Simulation summary

[rSCAN] Mg5Se2Te3 (space group C2/m): theoretical smallest direct gap = 1.407 eV
[PBEsol] K2WO4 (space group C2/m), neutral K-site vacancy (V(K)) (site 2 of 2), 28-atom supercell, referenced to the pure elements: E_f = 5.20 eV